AlCo2Nb2Sb (I-42d) was studied in r2SCAN meta-GGA, where its E_form equals -0.39 eV per atom.
Within r2SCAN meta-GGA, KMn5Ge3 (Cmcm) is found to have a net spin moment of 0.00 μ_B/atom.
Al2H6B3C3P5O20 (P21) was studied in HSE06 hybrid DFT, where its atomic volume equals 10.8 Å3/atom.
HfSb2S5 (R-3m) was studied in HSE06 hybrid DFT, where its computed VBM–CBM gap equals 0.84 eV.
Within r2SCAN+rVV10, the Zn2CuPt(110) surface (Fm-3m) is found to have a vacuum work function of 4.84 eV.
Within HSE06 hybrid DFT, B4SbAs3 (Pmn21) is found to have an E_form of 0.03 eV per atom.
Within r2SCAN meta-GGA, PbTaTi2C2 (P63/mmc) is found to have a net spin moment of 0.00 μ_B/atom.
Within r2SCAN meta-GGA, W3TiKSi8N16 (Amm2) is found to have an atomic volume of 12.1 Å3/atom.
Within r2SCAN meta-GGA, Co3PaB2 (P6/mmm) is found to have a mass density of 11.02 g cm⁻³, a signed distance to the hull of all other phases (positive above) of -34 meV/atom, a cohesive energy (E_coh) of 5.92 eV per atom and a density of states at the Fermi level of 0.40 per eV per atom.
the Fe12CN2(11-20) surface (P312) was studied in r2SCAN meta-GGA, where its surface energy per unit area equals 2.26 J m⁻².
Within HSE06 hybrid DFT, Mg2Ge3O8 (Pmn21) is found to have a net spin moment of 0.00 μ_B/atom.
Within DFT (PBEsol), Hf2TaSi2 (P4/mbm) is found to have an E_form of -0.85 eV per atom.
GaInZnON2 (Cc) was studied in G₀W₀@r2SCAN (with r2SCAN's spin-orbit coupling added), where its computed smallest direct gap from G0W0 with spin-orbit coupling equals 2.03 eV and its computed energy difference between the lowest direct and fundamental quasiparticle gaps (G₀W₀ including spin–orbit coupling) equals 0.00 eV.
Within r2SCAN meta-GGA, Zr2PbN2 (P4/nmm) is found to have an E_form of -1.39 eV per atom.
RbVN2 (C2/c) was studied in HSE06 hybrid DFT, where its computed minimum direct band gap equals 2.23 eV.
Within r2SCAN meta-GGA, the (001) surface of Nb2Ni8InBi2 (I4/mmm) (no spin) is found to have a surface energy per unit area of 0.23 J m⁻².
HfMn2N3 (C2/m) was studied in r2SCAN meta-GGA, where its E_form equals -1.01 eV per atom.
GaSiTe (R-3m) was studied in r2SCAN+rVV10, where its mass density equals 4.68 g cm⁻³, its signed distance to the hull of all other phases (positive above) equals 26 meV/atom and its cohesive energy (E_coh) equals 3.69 eV per atom.
the thortveitite-type In2Si2O7(110) surface was studied in r2SCAN+rVV10, where its ionization potential (semilocal DFT) equals 7.86 eV and its electron affinity (semilocal DFT) equals 4.23 eV.
LiAsTeO6 (P321) was studied in r2SCAN+rVV10, where its net spin moment equals 0.00 μ_B/atom.
Li2Mg3ZrO6 (C2/m) was studied in an optimally tuned hybrid (PBE-based, with a spin-orbit correction), where its computed Eg^dir − Eg (optimally tuned hybrid) equals 0.06 eV.
ZrS2 (P63/mmc) was studied in r2SCAN+rVV10, where its computed VBM–CBM gap equals 0.31 eV. Experiment gives ZrS2 (P-3m1) a band gap of 1.7 eV.
Within r2SCANh, Al6PtCd5Cu6S18 (Cm) is found to have an atomic volume of 20.3 Å3/atom.
AlZnSbTe (Pmn21) was studied in G₀W₀@r2SCAN, where its fast impact-ionisation onset E_onset (electrons, G0W0) equals 5.1 eV, its onset of fast hole impact ionization (II) in one-shot GW equals 5.0 eV, its G0W0 quasiparticle lifetime of electrons 15 eV above the conduction band minimum equals 0.47 fs and its computed G0W0 band gap used for the impact ionization rates equals 2.42 eV.